First-principles data

Sr(VO)2(PO4)2·4H2O (Cc) by r²SCAN+U → calculated smallest direct band-gap energy E_g,dir 2.28 eV
AlTi2O5 (Cmcm) by r²SCAN+U → calculated smallest direct band-gap energy E_g,dir 0.35 eV
Li3Ta7O19 (P63/m) by HSE06 → calculated smallest direct band-gap energy E_g,dir 4.57 eV, calculated band-gap energy (incl. SOC) 4.33 eV, calculated minimum direct band gap with spin-orbit coupling 4.55 eV
K2NaPaBr8 (P2/m) by HSE06 → calculated smallest direct band-gap energy E_g,dir 2.24 eV, calculated band-gap energy (incl. SOC) 2.00 eV, calculated minimum direct band gap with spin-orbit coupling 2.02 eV
MgAlBO4 (Pnma) by GW (G0W0@r²SCAN) → calculated smallest direct band-gap energy E_g,dir 10.05 eV, quasiparticle renormalization factor Z at the VBM 0.82, Z_CBM 0.87
cubic double perovskite Ba2CaMoO6 by GW (G0W0@r²SCAN) → calculated smallest direct band-gap energy E_g,dir 3.93 eV, quasiparticle renormalization factor Z at the VBM 0.74, Z_CBM 0.79, calculated band-gap energy (incl. SOC) 3.86 eV, calculated minimum direct band gap with spin-orbit coupling 3.93 eV
LiTlBaBr4 (P21/m) by r²SCAN+rVV10 → calculated smallest direct band-gap energy E_g,dir 4.45 eV, calculated band-gap energy (incl. SOC) 3.99 eV
Rb2CuRhBr6 (P-3m1) by HSE06 → calculated smallest direct band-gap energy E_g,dir 1.60 eV, calculated band-gap energy (incl. SOC) 1.58 eV